r2SCAN meta-GGA gives MoNi3Ag4 (R3m, #160) an electronic density of states near the Fermi level (within about 0.2 eV) of 0.741 states/eV per atom, a spin polarization near the Fermi level of -37.63 % and a maximum local spin moment of 0.812 Bohr magnetons.